Computed values

Calculations on a free-standing 2D crystal of ferrous bromide (+4% biaxial strain in its plane) with PBEsol yield a near-Fermi-level density of states (DOS, window half-width ≈ 0.2 eV) of 1.041 states/eV per atom, a spin polarisation in the vicinity of the Fermi level of -100 %, a maximum local spin moment of 3.471 μB, a strain-induced change in total energy of 17.48 meV/atom and an average in-plane stress σ2D (+ tensile, − compressive) of 1.714 N/m.

Calculations on MoCrN₂ in P3̄m1, trigonal (+2.4% biaxial strain in the (0001) plane, other dimensions held) with PBEsol (remark: doubtful) yield a near-Fermi-level density of states (DOS, window half-width ≈ 0.2 eV) of 0.733 states/eV per atom and a ⟨vF⟩ of 4.049 10⁵ m/s.

Calculations on Al₅GaN₄As₂ in P3m1, trigonal (+3% biaxial strain in the (0001) plane) with r2SCAN yield a near-Fermi-level density of states (DOS, window half-width ≈ 0.4 eV) of 0.076 states/eV per atom.

With PBE, we obtain for Mo₂SeTe₃ in P3m1, trigonal (+1% biaxial strain in the (0001) plane) a calculated lowest direct band-gap energy E_dir of 0.722 eV.

With SevenNet-l3i5 (machine-learned potential), we obtain for Ti6GaAs in P-6m2 (+1% biaxial strain in the (0001) plane) a volume of 16.2 Å³/atom.

With PBE, we obtain for GaBaGeH in P3m1, trigonal (remark: without LO-TO splitting) a top zone-centre optical mode of 1105 1/cm.

With Tersoff (force field), we obtain for Ge2Si in C2/m (-0.5% biaxial strain in the (001) plane) a lowest Γ-point phonon frequency excluding acoustic modes (imaginary reported as negative) of 142.4 1/cm.

With PET-OMat-S (machine-learned potential), we obtain for AlFe₂Mo in I4/mmm, tetragonal a volume of 12.5 Å³/atom.